Simulation summary

We ran GGA-PBEsol on Al_Hg (next to 4 Te) in triclinic Zn5Hg2Se2Te5 [No. 1] (1/4 substitution) and found that its substitution energy is 0.19 eV.

When Si_Al in monoclinic Al4Ag [No. 12] (1/24 substitution) is calculated with DFT-LDA (remark: doubtful: it includes the strain energy of another functional's geometry), the substitution energy is 0.55 eV.